| Formula | Space group | System | Method | Remark | Result |
|---|---|---|---|---|---|
| C4 Mg1 N8 Zn3 | C2 | - | HSE06 | - | crystallographic density Dx 2.900 g/cm^3; mean distance to the closest neighbouring atom 1.418 Å; a-axis lattice constant 10.45 Å; length of lattice vector b 9.001 Å; cell length c 5.411 Å; lattice angle β of the conventional cell 121.2 deg |
| Mg2 Sc2 Zr1(101) surface | I4/mmm | slab thickness = 9.5 Å | HSE06 | - | DOS within ~0.2 eV of EF 0.655 states/eV per atom |
| Mo3 S6 Te2 Ti1 | P1 | neutral Te_{i} defect, supercell of 24 atoms | r2SCAN | doubtful: the cells may differ in a second way, such as a distortion that only some of them made, so their differences needn't come from the stated change | DOS within ~0.4 eV of EF 0.336 states/eV per atom |
| Sc6 Sn1 Zn5 | - | (010) slab, t_film ≈ 7 Å, surface ∥ parent {110}_cubic, outermost Sc → Mg | PBEsol | - | mean distance to the closest neighbouring atom 2.844 Å; distance between the outermost atomic planes 5.054 Å; distance from a substituted site to the nearest host atom in the film 2.868 Å |
| Mo1 Ru3 Ti4 | P4/mmm | neutral Ru_{Ti} defect (next to 4 Mo and 4 Ru), supercell of 32 atoms | r2SCAN | - | average outward breathing displacement of the defect's nearest neighbours -0.002 Å; maximum host-atom displacement 0.097 Å |
| AuCuIn4 | P4/mmm | - | MACE-MPA-0 (machine-learned potential) | - | B0 55 GPa |
| Mo2SSe2Te | C2/m | sheet, 2 layers | HSE06+D3 | - | calculated bandgap energy 1.64 eV |
| Ir1 Sn1 Zr1 | P-62c | Au_{Ir} defect (10-fold site), 1 of 12 replaced | HSE06 | - | DOS within ~0.4 eV of EF 0.243 states/eV per atom |
| Mo1 V1 | Fd-3m | - | v2-sregTM | - | DOS within ~0.2 eV of EF 0.853 states/eV per atom; ⟨vF⟩ 5.253 10⁵ m/s |
| Cu1 Mg1 P1(110) surface | F-43m | slab thickness = 6.1 Å | N12-SX | - | calculated direct band gap 0.957 eV |
| ordered GaSe0.5S0.5 | R-3m | - | r²SCAN+D3(BJ) | - | a-axis lattice constant 3.677 Å; cell length c 47.29 Å |
| Mo1 S7 Se3 W4 | Cm | two-dimensional crystal, 1-layer | r²SCAN+D3(BJ) | doubtful | CBM depth below vacuum 4.02 eV |
| Nb2 Ni3 Si1 | P6_3/mmc | neutral Nb_{Ni} defect, relative to the pure elements, supercell of 36 atoms | r2SCAN | - | E_form 0.75 eV |
| Fe1 P1 Re1(010) surface | Pnma | slab thickness = 3.7 Å | LDA | - | magnetic moment per atom 0.81 Bohr magnetons per atom |
| S5 Se1 Zn6(100) surface | C2 | slab thickness = 17.2 Å | LDA | - | calculated direct band gap 1.848 eV |
| Al1 La1 Pt1 Si2(100) surface | I4mm | slab thickness = 8.7 Å | r²SCAN+SOC | - | specific surface energy 1.08 J/m^2 |